First-principles data

* Sc3SiTe2 [P-3m1]: r2SCAN meta-GGA net spin moment 0.0 Bohr magnetons per atom
* Bi3CaO6 [R-3]: r2SCAN meta-GGA absolute reflectance anisotropy between polarizations at 633 nm 6 points
* La2SiP [C2/m], temperature: 300: r2SCAN meta-GGA (remark: without scattering by electrons; metallic, and in good metals electrons carry most of the heat; the lattice part leaves out scattering by electrons, so may be too high) r2SCAN Boltzmann-transport lattice thermal conductivity κl along the best-conducting direction at 300 K 7.98 W m-1 K-1, isotropic average of the lattice thermal conductivity tensor at 300 K without isotopic disorder (phonon Boltzmann equation, r2SCAN meta-GGA) 6.17 W m-1 K-1, lattice thermal conductivity along the a axis at 300 K from the Boltzmann transport equation with r2SCAN 4.70 W m-1 K-1, lattice thermal conductivity along the b axis at 300 K (BTE, r2SCAN) 7.98 W m-1 K-1, phonon thermal conductivity along the c axis at 300 K from r2SCAN Boltzmann transport calculations 5.86 W m-1 K-1
* InPtLa [P-62m]: r2SCAN meta-GGA G 32 GPa, E 85 GPa